We ran LDA on Ru2AsS (Pmm2) and found that its density is 8.774 g/cm³, its mean distance to the nearest neighbour is 2.373 Å, its lattice constant a is 2.855 Å, its lattice constant b is 3.499 Å, its lattice constant c is 5.856 Å and its mean distance from the As site to its 6 nearest neighbours is 2.606 Å.

When Sr₂In₂GaPb (P3m1) is calculated with PBE, the density is 5.979 g/cm³ and the mean distance to the nearest neighbour is 3.062 Å.

We ran PBE on MgCd4O5 (R3m) and found that its density is 5.730 g/cm³, its mean distance to the nearest neighbour is 2.154 Å, its lattice constant a is 3.547 Å, its lattice constant c is 44.21 Å and its mean distance from the Cd site to its 4 nearest neighbours is 2.214 Å.

We ran PBE on Ag₃SeS₂ (P4/mmm) and found that its density is 6.962 g/cm³, its mean distance to the nearest neighbour is 2.872 Å, its lattice constant a is 3.104 Å, its lattice constant c is 11.56 Å and its mean distance from the Ag site to its 12 nearest neighbours is 2.983 Å.

When Zr3N4 (Fd-3m) is calculated with PBEsol, the density is 5.848 g/cm³, the mean distance to the nearest neighbour is 2.122 Å, the lattice constant a is 9.081 Å and the mean distance from the Zr site to its first shell of neighbours is 2.173 Å. When Zr3N4 (cubic (c-Zr3N4), I-43d) is measured, the density is 7.15 g/cm³.

When Al2PAs (F-43m) is calculated with PBEsol, the density is 3.064 g/cm³, the mean distance to the nearest neighbour is 2.397 Å, the lattice constant a is 11.15 Å and the mean distance from the Al site to its 4 nearest neighbours is 2.414 Å.

We ran PBE on ordered Na₁.₅Li₁.₅P (P3m1) and found that its density is 1.620 g/cm³, its mean distance to the nearest neighbour is 2.682 Å, its lattice constant a is 4.673 Å, its lattice constant c is 8.222 Å and its mean distance from the P site to its 11 nearest neighbours is 2.890 Å.

When GeHf3O8 (C2) is calculated with PBEsol, the density is 3.708 g/cm³, the mean distance to the nearest neighbour is 1.851 Å, the lattice constant a is 8.702 Å, the lattice constant b is 8.702 Å, the lattice constant c is 8.707 Å and the β of the conventional cell is 90.00 °.